HSE06 predicts that a substitutional technetium atom in c-silicon (ground-state configuration in each charge state) (remark: a charge isn't stable at this strain) has a (+1/0) transition level above the valence band maximum under -2% biaxial (001) in-plane strain, for the lowest-energy orientation of -0.128 eV, a (+1/0) transition level above the valence band maximum under +2% biaxial (001) in-plane strain, for the lowest-energy orientation of -0.124 eV, a (+1/0) charge transition level above the VBM at -1% strain under uniaxial stress along [110], most favorable defect orientation of -0.062 eV and a (+1/0) charge transition level above the VBM at +1% strain under uniaxial stress along [110], most favorable defect orientation of -0.009 eV.
HSE06 gives the carbon-vacancy pair (C_{As}–V_{As}) in cubic aluminum arsenide (ground-state configuration in each charge state) (remark: it may have changed its form; not checked against measurements) a (+2/0) transition level above the valence band maximum under -2% biaxial (001) in-plane strain, for the lowest-energy orientation of 0.381 eV and a (+2/0) charge transition level above the VBM at -1% strain under uniaxial stress along [110], most favorable defect orientation of 0.499 eV.